Computed values

Calculations on a Zn atom (bonded to 4 O; 2.85 Å from the defect) at interstitial H (charge -1; as H on metal; nearest metals Zn at 1.6 Å, Zn at 1.7 Å, Ga at 2.5 Å, Zn at 2.9 Å and Zn at 2.9 Å) in amorphous ternary oxide containing gallium and zinc in a mole ratio of 1 to 2 with LAK on r2SCAN geometries (remark: such values missed their lab check; a learned potential made the glass; usually not the lowest form at this charge; includes a lasting rearrangement of the glass) yield a zinc-67 quadrupolar coupling C_Q of 24.8 MHz.

Calculations on a Zn atom (bonded to 4 O; 3.16 Å from the defect) at an O vacancy (charge +2; the missing O was bonded to 2 In and 2 Zn; nearest metals Zn at 2.3 Å, Zn at 2.3 Å, In at 2.7 Å, In at 3.0 Å and Zn at 3.0 Å) in amorphous ternary oxide containing indium and zinc in a mole ratio of 1 to 2 with LAK on r2SCAN geometries (remark: such values missed their lab check; a learned potential made the glass) yield a zinc-67 quadrupolar coupling C_Q of 21.2 MHz.

Calculations on a Zn atom (bonded to 4 O; 3.92 Å from the defect) at an O vacancy (charge 0; the missing O was bonded to 1 Ga and 3 Zn; nearest metals Zn at 1.4 Å, Zn at 1.8 Å, Zn at 1.9 Å, Ga at 3.0 Å and Zn at 3.4 Å) in amorphous ternary oxide containing gallium and zinc in a mole ratio of 1 to 5 with LAK on r2SCAN geometries (remark: such values missed their lab check; a learned potential made the glass; includes a lasting rearrangement of the glass) yield a zinc-67 quadrupolar coupling C_Q of 19.4 MHz.

With LAK on r2SCAN geometries, we obtain for a Zn atom (bonded to 5 O at 1.95 to 2.50 Å) in amorphous oxide with a metal composition of In:Ga:Zn = 2:1:3 (quenched structure 4, no defects) (remark: such values missed their lab check; a learned potential made the glass) a zinc-67 quadrupolar coupling C_Q of 17.9 MHz.

Calculations on a Zn atom (bonded to 4 O at 1.88 to 2.07 Å) in amorphous In-Zn oxide (In:Zn = 1:1) (defect-free, quenched sample 6) with LAK on r2SCAN geometries (remark: such values missed their lab check; a learned potential made the glass) yield a zinc-67 quadrupolar coupling C_Q of -31.1 MHz.

Calculations on a Zn atom (bonded to 4 O; 3.56 Å from the defect) at an O vacancy (charge +2; the missing O was bonded to 2 In and 1 Ga; nearest metals In at 2.2 Å, Ga at 2.8 Å, In at 3.0 Å, Zn at 3.2 Å and Ga at 3.3 Å) in amorphous oxide with a metal composition of In:Ga:Zn = 1:3:2 with HSE06 on r2SCAN geometries (remark: such values missed their lab check; a learned potential made the glass) yield a zinc-67 quadrupolar coupling C_Q of 22.7 MHz.

Calculations on a Zn atom (bonded to 4 O; 3.81 Å from the defect) at an O vacancy holding one H (charge -1; as H on metal; the missing O was bonded to 2 Ga and 1 Zn; nearest metals Ga at 1.2 Å, Ga at 1.7 Å, Zn at 2.7 Å, Ga at 3.5 Å and Zn at 3.6 Å) in amorphous ternary oxide containing gallium and zinc in a mole ratio of 1 to 1 with r²SCAN (remark: such values missed their lab check; a learned potential made the glass; metals trap two of the electrons) yield a zinc-67 quadrupolar coupling C_Q of 18.6 MHz and an electric field gradient asymmetry parameter of 0.61.

With r²SCAN, we obtain for a Zn atom (bonded to 4 O; 2.05 Å from the defect) at an O vacancy (charge +2; the missing O was bonded to 4 Zn; nearest metals Zn at 2.0 Å, Zn at 2.1 Å, Zn at 2.3 Å, Zn at 2.5 Å and Zn at 3.3 Å) in amorphous In-Zn oxide (In:Zn = 1:5) (remark: such values missed their lab check; a learned potential made the glass; includes a lasting rearrangement of the glass) a zinc-67 quadrupolar coupling C_Q of 18.0 MHz and an electric field gradient asymmetry parameter of 0.72.